Calculated properties

Mg₄MnO₅ in I4/m, No. 87
functional: r2SCAN meta-GGA
bulk modulus: 165 GPa

K₃Cr₄F₁₂ in R3̄, No. 148, transition: Curie
functional: r2SCAN+U+rVV10 fit to orders
mean-field Curie temperature by the fit to orders: 291 K
Curie-Weiss temperature by the fit to orders: 249 K
magnon bandwidth by the fit to orders: 108 meV
spin-wave stiffness by the fit to orders: 83 meV Å²

Tm₄Y₂S₉ in P1̄, No. 2
functional: r2SCAN meta-GGA
density: 5.11 g/cm³

Li3FeN2 in Ibam
functional: HSE06 hybrid DFT
net moment: 0.00 μB/atom

Mo₇(PO₄)₂(P₂O₇)₅ in C2/m, No. 12
functional: r2SCAN+U
volume: 13.3 Å³/atom

KYMgCl₆ in P312, No. 149
functional: r2SCANh
theoretical band gap: 5.91 eV

BiTeBrO2(TeO3) in Cm
functional: r2SCAN+rVV10
density: 6.24 g/cm³
cohesive energy: 3.71 eV/atom

RbBiS₂ in R3̄m, No. 166
functional: r2SCAN meta-GGA
density: 5.16 g/cm³
energy above competing phases: -60 meV/atom

LiOsF₆ in R3̄, No. 148
functional: a test of r2SCAN's magnetic order (no splitting calculated)
mean altermagnetic splitting in HSE06: 0.000 eV

HfIrAu in P6₃/mmc, No. 194
functional: GGA-PBE
energy of formation: -0.57 eV/atom

SiS2OF6 in P1
functional: r2SCAN+D4
mean electron mass: 4.66 m_e

RbInO₂ in R3̄m, No. 166
functional: an optimally tuned hybrid (PBE-based)
tuned share of exact exchange at short range: 21.6 %
spread of the Wannier function that it's tuned on: 1.36 Å²

Ni₃SeO₈ in R3̄m, No. 166
functional: r2SCAN+rVV10
remark: the magnetic order is undecided
net moment: 0.02 μB/atom

Cs3NiO2(O2)2 in C2/c
functional: r2SCAN+U
density: 3.99 g/cm³

colquiriite-type LiCaCrF₆
functional: r2SCAN meta-GGA
energy of formation: -3.53 eV/atom

Ba₁₂Cr₁₀B₂O₃₁ in C2, No. 5
functional: r2SCAN+U
theoretical band gap: 1.47 eV

Ba₈Co₈O₂₃ in Amm2, No. 38
functional: r2SCAN meta-GGA
volume: 13.6 Å³/atom

Ta2NiRu in Fm-3m
functional: r2SCAN meta-GGA
volume: 15.1 Å³/atom

CsAuTe in Pmma, No. 51
functional: r2SCAN meta-GGA
density: 6.18 g/cm³
energy above competing phases: -53 meV/atom
cohesive energy: 2.96 eV/atom

LiBe2P2N5 in Cmc21
functional: an optimally tuned hybrid
theoretical band gap: 7.08 eV

γ′-Fe4N in Pm-3m
functional: GGA-PBE
largest atomic moment: 2.99 μB
magnetisation: 2.13 T
size of the spin polarisation at Fermi level: 56 %
lead of parallel spins over the best other order: 18 meV per magnetic atom
experimental value: ordered moment = 2 μB (for Fe, face-centre site), saturation magnetisation = 1.74 T (298 K)

Ta₂OsB₂ in P4/mnc, No. 128
functional: r2SCAN meta-GGA
energy of formation: -0.71 eV/atom

CsVF3 in P63/mmc
functional: r2SCAN+U
density: 4.36 g/cm³
energy above competing phases: 33 meV/atom

MgMn₂P₂ in P4mm, No. 99
functional: r2SCAN+rVV10
volume: 18.5 Å³/atom